Computed values

LiMgInF6 (space group P321) | r2SCAN+rVV10 | ΔHf -3.25 eV per atom
rhombohedral LaSeBr (space group No. 166) | HSE06 | calculated band gap Eg 3.57 eV
surface with NC–Si(NH)–O–Si–Cl dimers at a strain of +1% | r2SCAN ΔSCF with a full core hole | shift of the nitrogen 1s core level -0.78 eV | shift in 2p binding energy of the Si atom on the right 1.68 eV
orthorhombic SmSCl (space group No. 59), (001) slab | vdW-DF-cx (remark: 4f levels left out) | ionization energy 6.72 eV
CsCl-type IrZr, (111) slab | r²SCAN | E_vac − EF 3.25 eV
monoclinic Ni4Sb3Te3 (space group No. 6) | r²SCAN | volume 21.7 Å3/atom
trigonal Sr2H3Br (space group No. 164) | HSE06 | calculated direct gap Eg^dir 3.06 eV
Si: the Si(001) surface with 1 Ge and 2 Si added, structure e8dd0e | PBEsol | total energy change from the initial state 0.20 eV
orthorhombic Ir2W (space group No. 62) | LDA | magnetic moment 0.00 μ_B/atom
Ba2PtAg (space group P21/m), (001) surface | r²SCAN | E_vac − EF 1.89 eV
tetragonal Eu2TeF2 (space group No. 139) | r²SCAN (remark: the magnetic order is undecided) | magnetic moment 2.80 μ_B/atom
rhombohedral YSrTe2 (space group No. 166), (10-14) slab | GGA-PBE | E_vac − EF 2.72 eV
rhombohedral Si5O9Br2 (space group No. 160) | r²SCAN | volumetric mass density 2.11 g/cm3 | decomposition energy (negative if stable) 51 meV atom⁻¹ | E_coh per atom 5.87 eV per atom
cubic MoLiCsO4 (space group No. 216) | r²SCAN | volumetric mass density 3.19 g/cm3 | decomposition energy (negative if stable) 75 meV atom⁻¹ | E_coh per atom 5.00 eV per atom
triclinic Tl2SiSe3 (space group No. 2) | r2SCAN+rVV10 | volume 28.5 Å3/atom
Hf-capped stack of 14 AlN planes on GaN (strain −2.4%, channel plane no. 2 containing In) | PBE (remark: planes in order from the GaN) | areal carrier density 35.4 10¹²/cm² | minimum buckling height of the nitride planes 0.61 Å | electron gas depth 3.73 Å | intersubband energy separation ΔE 1.09 eV